First-principles data

Formula & System & Functional & Remark & +1/-1 CTL relative to the Si0.75Ge0.25 VBM [eV] & (+1/-1) charge transition level below the CBM of Si0.75Ge0.25 [eV] & Trap energy ET − EV for the +1/-1 transition, with respect to the a-SiO2 valence band [eV] & CTL (+1/-1) depth below the a-SiO2 CBM [eV] \\
\hline
interstitial H near the interface of nitrided SiO2 on Si0.75Ge0.25(110) strained to Si & 9.5 Å into the Si0.75Ge0.25 from interface 1, bonded to 2 Si at charge +1, bonded to 1 Si at charge -1 & HSE06 & one site in one model; this method missed its lab check & 0.50 & 0.40 & 4.26 & 3.21 \\